First-principles data

| compound | space group | theory | magnetic moment [μB/atom] |
|---|---|---|---|
| La$_{6}$Pd$_{7}$Bi$_{6}$ | Cm, monoclinic | DFT (r2SCAN) | 0.00 |
| Ag$_{2}$NiCl$_{4}$ | Cmmm, orthorhombic | r2SCAN+U | 0.00 |
| SrZn$_{2}$P$_{2}$ | P-3m1, trigonal | DFT (r2SCAN) | 0.00 |
| YRu$_{2}$Ge$_{2}$ | I4/mmm, tetragonal | DFT (PBE) | 0.00 |